Simulation summary

compound, symmetry, system, functional, remark, "equilibrium activation energy for diffusion by the Hf vacancy mechanism, relative to its most stable site (Hf-rich limit) [eV]", "Q (V_Hf mechanism, equilibrium, C-rich, from the most stable site) [eV]"
HfC, Fm-3m, "dissolved Rh, rich limits set by the pure elements or spontaneous vacancies, ignoring other compounds", optB86b-vdW on r2SCAN geometries, the same calculation in r2SCAN missed its lab check; this route is in doubt, 11.77, 10.04